Formula & Space group & Case & Functional & Remark & Result & observed \\
\hline
Co1 Cr2 Ga1 O6 & No. 146 & germanium-on-cobalt substitution, 1 out of 4 & RS-DDH & - & calculated width of the largest electronic gap close to EF 1.937 eV; calculated energy gap between occupied and unoccupied states 0.093 eV; net spin magnetization integrated over the cell 31 μ_B; maximum local spin moment 2.539 μ_B & - \\
Ga2 In1 Se2 Te1 & No. 156 & neutral gallium-site vacancy (next to 1 In and 3 Se), cell size N_atoms = 48 & HSE06+D3(BJ) & doubtful: the moment doesn't fit the electron count, so bands are partly filled on this k-mesh & calculated width of the largest electronic gap close to EF 0.693 eV; calculated energy gap between occupied and unoccupied states 0.022 eV; net spin magnetization integrated over the cell 0.861 μ_B; maximum local spin moment 0.076 μ_B & - \\
UCdO4 & Cmmm & - & LDA+U & - & calculated width of the largest electronic gap close to EF 2.651 eV; calculated energy gap between occupied and unoccupied states 2.651 eV & - \\
Hg3 S4 Se2 Zn3 & No. 25 & antimony-on-sulfur substitution (site 1 of 4), 1 out of 8 & r²SCAN+D3(BJ)-ATM & doubtful: the moment doesn't fit the electron count, so bands are partly filled on this k-mesh & calculated width of the largest electronic gap close to EF 0.237 eV; calculated energy gap between occupied and unoccupied states 0.000 eV & - \\
Al3 N1 P2 & No. 186 & neutral aluminum-site vacancy (next to 4 P), cell size N_atoms = 48 & PBE0 & - & calculated width of the largest electronic gap close to EF 0.449 eV; calculated energy gap between occupied and unoccupied states 0.000 eV & - \\
K2 O2 Zn1 & No. 72 & silver-on-potassium substitution, 1 out of 12 & SCAN+rVV10 & - & calculated width of the largest electronic gap close to EF 1.919 eV; calculated energy gap between occupied and unoccupied states 1.919 eV & - \\
Cd1 Se3 Zn2 & - & nanosheet & HSEsol & - & calculated width of the largest electronic gap close to EF 3.069 eV; calculated energy gap between occupied and unoccupied states 3.069 eV & - \\
As2 Ga1 In1 & No. 25 & aluminum-on-indium substitution (site 1 of 2), 1 out of 6 & HISS & - & calculated width of the largest electronic gap close to EF 1.348 eV; calculated energy gap between occupied and unoccupied states 1.348 eV & Ga0.5In0.5As (alloy, F-43m): band gap = 0.72 eV (polycrystal, 300 K, direct, n = 5e16 to 2.5e18 cm-3, photoconductivity) \\
Ta2VO6 & C2/m & neutral O vacancy (next to 1 Ta), 36-atom cell & hybrid DFT (HSE06) & - & calculated width of the largest electronic gap close to EF 1.805 eV; calculated energy gap between occupied and unoccupied states 1.805 eV; net spin magnetization integrated over the cell 12 μ_B; maximum local spin moment 2.444 μ_B & - \\
Sr2AlNbO6 & Fm-3m & - & optB88-vdW & - & calculated width of the largest electronic gap close to EF 3.081 eV; calculated energy gap between occupied and unoccupied states 3.081 eV & - \\
Na2 O4 Rb2 Th1 & No. 12 & neutral oxygen-site vacancy (3-fold site), cell size N_atoms = 27 & DSH & - & calculated width of the largest electronic gap close to EF 3.103 eV; calculated energy gap between occupied and unoccupied states 1.568 eV & - \\
In5GaP6 & Cm & neutral In vacancy (site 3 of 5), 36-atom cell & DFT (PBEsol) & doubtful: it relaxed to a cell whose proportions differ from the given one's by over 8% & calculated width of the largest electronic gap close to EF 0.613 eV; calculated energy gap between occupied and unoccupied states 0.000 eV & - \\
Ca1 La2 Se4 & No. 10 & silver-on-calcium substitution, 1 out of 4 & hybrid DFT (HSE06) & - & calculated width of the largest electronic gap close to EF 2.106 eV; calculated energy gap between occupied and unoccupied states 0.000 eV & - \\
Mg1 S3 Te1 Zn3 & No. 6 & lithium-on-zinc substitution (site 3 of 3), doped with 16.7% lithium & r²SCAN+D3(BJ) & doubtful: the k-mesh, or the interpolation on it, may be too coarse & calculated width of the largest electronic gap close to EF 1.285 eV & - \\
zinc-blende GaP & - & - & hybrid DFT (HSE06) & - & calculated width of the largest electronic gap close to EF 2.284 eV; calculated energy gap between occupied and unoccupied states 2.284 eV & band gap = 2.24 eV (300 K) \\
O3 Si1 Zn1 & No. 72 & tin-on-silicon substitution, doped with 25% tin & BLYP & - & calculated width of the largest electronic gap close to EF 2.597 eV; calculated energy gap between occupied and unoccupied states 2.597 eV & - \\
In1 K2 O4 Tl1 & No. 10 & - & hybrid DFT (HSE06) & - & calculated width of the largest electronic gap close to EF 2.584 eV; calculated energy gap between occupied and unoccupied states 2.584 eV & - \\
Al1 Li1 O2 & No. 141 & zinc-on-aluminum substitution, 1 out of 10 & hybrid DFT (HSE06) & - & calculated width of the largest electronic gap close to EF 6.528 eV; net spin magnetization integrated over the cell 1 μ_B; maximum local spin moment 0.229 μ_B & - \\
Cd1 Hg2 Te3 & No. 25 & neutral mercury self-interstitial, cell size N_atoms = 24 & CAM-B3LYP & - & calculated width of the largest electronic gap close to EF 2.713 eV; calculated energy gap between occupied and unoccupied states 2.713 eV & - \\
P4N6O & Pnnm & As substituting for P (next to 4 N), 1 in 16 & GW (G₀W₀@PBE) & - & calculated width of the largest electronic gap close to EF 6.296 eV; calculated energy gap between occupied and unoccupied states 6.296 eV & - \\
CaPdSeO6 & P312 & neutral O vacancy, 27-atom cell & DFT (r2SCAN) & - & calculated width of the largest electronic gap close to EF 0.987 eV; calculated energy gap between occupied and unoccupied states 0.987 eV & - \\
Ge1 Hf1 O4 & No. 141 & silicon-on-germanium substitution, 1 out of 8 & WC & - & calculated width of the largest electronic gap close to EF 4.310 eV; calculated energy gap between occupied and unoccupied states 4.310 eV & - \\
NaYP2O7 & P21 & Si substituting for P (site 1 of 2), 1 in 8 & B3LYP & - & calculated width of the largest electronic gap close to EF 5.084 eV; calculated energy gap between occupied and unoccupied states 2.188 eV; net spin magnetization integrated over the cell 1 μ_B; maximum local spin moment 0.433 μ_B & - \\
Al2 In3 N5 & No. 44 & neutral indium-site vacancy (site 2 of 2), cell size N_atoms = 30 & HSE12 & - & calculated width of the largest electronic gap close to EF 1.596 eV; calculated energy gap between occupied and unoccupied states 1.596 eV; net spin magnetization integrated over the cell 3 μ_B; maximum local spin moment 0.754 μ_B & Al0.40In0.60N (alloy, P63mc): optical gap = 2.3 eV (film, 298 K, apparent gap, high residual carrier concentration, optical transmittance) \\